First-principles data

- HgMg4O5 in R-3m: DFT-r2SCAN calculated smallest direct gap 1.637 eV